Calculated properties

Calculations on Br_Te (site 2 of 5) in ordered Sb₂S₀.₅Te₂.₅ (Pm) (1 in 20) with r2SCAN+D3(BJ) yield a calculated largest E_g near the Fermi energy of 0.449 eV and a calculated energy separation between the highest filled and lowest empty states of 0.000 eV.

With HSE06, we obtain for Sb_Bi (site 3 of 3) in Bi₃InS₆ (Cm) (1 in 9) a calculated largest E_g near the Fermi energy of 1.409 eV and a calculated energy separation between the highest filled and lowest empty states of 1.409 eV.

Calculations on Na substituting for Ba in BaSnO3 (Imma) (1 in 6) with PBEsol yield a calculated largest E_g near the Fermi energy of 1.129 eV and a calculated energy separation between the highest filled and lowest empty states of 0.000 eV. Experimentally, undoped BaSnO3 (cubic perovskite, Pm-3m) has a band gap of 3.0 eV (indirect, approximate).

Calculations on Sc_Mg in CaIrO3-type magnesium metasilicate (1 in 6) with TASK yield a calculated largest E_g near the Fermi energy of 5.419 eV and a calculated energy separation between the highest filled and lowest empty states of 1.783 eV. Measurements on undoped MgSiO3 (enstatite, Pbca) find a band gap of 8.8 eV (300 K, normal-incidence specular reflectance).